First-principles data

r2SCAN with semicore states run on low-density amorphous InGaZnO4 (4.75 g/cm³), O atom (bonded to 1 Ga and 2 Zn at 1.84 to 1.94 Å), quenched, defect-free, sample ID 1 (remark: such values missed their lab check; a learned potential made the glass) finished: quadrupole coupling C_Q of ¹⁷O = 5.15 MHz
r2SCAN+rVV10 run on a-SiO2 (4.1 OH/nm²), trimethoxy(propyl)silane adsorbed, in-plane cell area 1.45 nm² (remark: one patch of a glass that a learned potential made; the slab has a lower form) finished: shortest distance from the molecule's O to the surface's H = 1.68 Å, net Bader charge of the adsorbed molecule = 0.07 e